Computed values

With PBE0-D3(BJ)//ωB97X-D3(BJ), we obtain for the gas-phase dissociative electron attachment e⁻ + TiCl2(NH3) → TiCl(NH3)⁻ + Cl (remark: not checked against measurements) a thermochemical onset at 0 K of 4.47 eV.
Calculations on an O atom (bonded to 2 Ga and 2 Zn at 1.90 to 2.11 Å) in amorphous GaZnO_x (Ga/Zn = 1/1) (defect-free quenched configuration #2) with r2SCAN (remark: such values missed their lab check; a learned potential made the glass) yield a ¹⁷O C_Q of 1.80 MHz and a quadrupolar asymmetry parameter ηQ of 0.61.